Computed values

evGW0@r2SCAN run on rock-salt yttrium nitride [Fm-3m, no. 225], under biaxial strain of -0.5% in the (111) plane finished: theoretical bandgap energy = 0.9 eV; vs lab value: unstrained YN (Fm-3m): band gap = 1.5 eV
DFT-PBEsol run on tetragonal MgHfZrAg [P4mm, no. 99] finished: theoretical bandgap energy = 0.0 eV